Calculated properties

formula, symmetry, case, theory, remark, ΔE_sub [eV]
Ir1 Sn1, P-3m1, "Mg-on-Sn substitution, 1-in-18 replacement", DFT-PBEsol, -, 0.92
B2 PdAl, Pm-3m, "Hg-on-Al substitution, 1-in-16 replacement", DFT-r2SCAN, doubtful, 1.69
Hf2Nb3C5, C2/m, "Ta substituting for Nb (site 1 of 2), 1 in 9", DFT-r2SCAN, -, -0.20
CoCuSn4, P4/mmm, "Fe substituting for Cu, 1 in 4", DFT-r2SCAN, -, 0.66
CrB-type ZrSi, -, "Ge-on-Si substitution, 1-in-12 replacement", DFT-PBEsol, -, 0.30
Ba3 In2 Pd7, C2/m, "Pb-on-In substitution, 1-in-6 replacement", SCAN+rVV10, doubtful: it includes the strain energy of another functional's geometry, 0.63
Hg1 Se3 Sn2, C2/c, "Te-on-Se substitution (4-fold site), 1-in-12 replacement", PET-MAD-S 1.6 (machine-learned potential), -, 0.35
Bi2 Cd1 Ra2, C2/c, "Zn-on-Cd substitution, 1-in-6 replacement", r²SCAN+SOC, doubtful: it includes the strain energy of another functional's geometry, 0.18